Computed values

harmonic transition-state theory on RPBE//rev-vdW-DF2 predicts that CH2NH2* → CHNH2* + H* on the Si-terminated tetragonal WSi2(112) surface (remark: the barrier may be too low, as DFT didn't follow the whole path) has a log10 of the forward rate constant in s⁻¹ (200 °C) of 1.8, a log10 of the forward rate constant in s⁻¹ (300 °C) of 3.9 and a log10 of the forward rate constant in s⁻¹ (400 °C) of 5.3. r2SCAN+rVV10 predicts that a lone cobalt (Co) atom on free-standing monolayer h-BN with an isolated B vacancy, lattice stretched 6% in both in-plane directions (remark: this method missed its lab check) has a binding energy (at its deepest site, against the free atom, positive if bound) of 8.97 eV, an energy relative to bulk Co (at its deepest site) of -4.08 eV and an energy relative to an adatom on the pristine sheet (at its deepest site) of -7.97 eV.